Simulation summary

| Compound | Symmetry | Case | Method | Remark | Equilibrium activation energy for diffusion by the Ni vacancy mechanism, relative to its most stable site (Ni-rich limit) [eV] | Activation energy for Ni-vacancy-mediated diffusion at equilibrium under Si-rich conditions, referenced to the most stable site [eV] |
|---|---|---|---|---|---|---|
| Ni2Si | Pnma | dissolved Ta, rich limits set by the pure elements or spontaneous vacancies, ignoring other compounds | optB86b-vdW on r2SCAN geometries | the same calculation in r2SCAN missed its lab check | 3.76 | 1.80 |